| Formula | Symmetry | System | Functional | Result |
|---|---|---|---|---|
| cesium antimonide Cs2Sb | Pnma | (100) slab, 16.0 Å thick | r²SCAN+D3(BJ)-ATM | E_surf 0.2 J/m^2 |
| Sn3Si4C3 | P1 | - | DFT (LDA) | DOS near E_F (about ±0.4 eV) 0.189 states/eV per atom |